Cmcm InBr(110) on R-3c Al2O3(01-12); r²SCAN+rVV10 with HSE06 band edges; Ev(InBr) - Ev(Al₂O₃) 3.73 eV; Ec(InBr) - Ec(Al₂O₃) -3.16 eV
ThCu₂P₂ (0001) [P3̄m1] on Ca₅P₃O₁₂F (112̄0) [P6₃/m]; r²SCAN+rVV10 with HSE06 band edges; Ev(ThCu₂P₂) - Ev(Ca₅P₃O₁₂F) 3.25 eV; Ec(ThCu₂P₂) - Ec(Ca₅P₃O₁₂F) -3.94 eV